Computed values

Q: What does PET-OMat-S (machine-learned potential) give for ZrNbFe2 (P4/mmm)?
A: The bulk modulus K is 161 GPa.

Q: What does DFT-HSE06 give for Ca4SeTe3 (Cmmm) (ε_[010] = +3%, uniaxial)?
A: The calculated E_gap is 2.39 eV.

Task: estimate the DFT-r2SCAN result for MgNbRh2 intermetallic (P4/mmm).
Answer: density of states within about 0.2 eV of the Fermi energy 0.869 states/eV per atom, avg. Fermi velocity vF 3.596 10⁵ m/s, shear modulus (VRH average) 42.35 GPa, modulus of elasticity (Hill average) 115.4 GPa, elastic stiffness constant C11 164.7 GPa and elastic stiffness constant C12 121.6 GPa

Q: What does optPBE-vdW give for Sr2CN2F2 (P-3m1) (ε_[1-100] = -1%, uniaxial)?
A: The cell volume per atom is 17.2 Å3/atom.

Task: estimate the r²SCAN+D3(BJ) result for AuBrCl (P21/m).
Answer: formation energy -0.31 eV atom⁻¹

Task: estimate the DFT-r2SCAN result for mercury zinc cadmium selenide (HgZnCdSe3) (Cc).
Answer: formation energy -0.61 eV atom⁻¹

Q: What does DFT-HSE06 give for Ga5N3As2 (R3m) (+2% biaxial strain parallel to (10-10), zero out-of-plane strain)?
A: The E_strain is 10.69 meV atom⁻¹ and the average in-plane normal stress (+ tensile, − compressive) is 5.445 GPa.

Task: estimate the PET-OMAD-S (machine-learned potential) result for CaGaAlS4 (P4/nbm).
Answer: shear modulus (VRH average) 25.19 GPa, modulus of elasticity (Hill average) 62.46 GPa, elastic stiffness constant C11 62.45 GPa, elastic stiffness constant C12 26.12 GPa, elastic stiffness constant C13 17.46 GPa and elastic stiffness constant C33 123.5 GPa

Q: What does rVV10 give for tin telluride (SnTe) (Pnma)?
A: The calculated minimum direct band gap is 0.492 eV.
Experimentally, SnTe (Fm-3m) has a band gap of 0.3 eV (0 K).

Task: estimate the PET-OMat-S (machine-learned potential) result for tin silicide (SnSi3) (Pmn21).
Answer: cell volume per atom 23.8 Å3/atom

Q: What does DFT-r2SCAN give for rubidium potassium rhenium oxide (RbK2ReO4) (I-4) (at p = 15 GPa)?
A: The cell volume per atom is 14.9 Å3/atom.

Task: estimate the DFT-PBEsol result for MgAl2Se4 (I-42m).
Answer: bulk modulus K 39 GPa